Simulation summary

Task: estimate the r2SCAN result for F on O's site in amorphous InGaZnO4 (cooled at 270 K/ps) (mean over sites) (remark: a learned potential made the glass; not checked against measurements; some of its traps are shallow in r2SCAN, and may ionise in a larger cell).
Answer: transition level below conduction band (+1/-1) -0.78 eV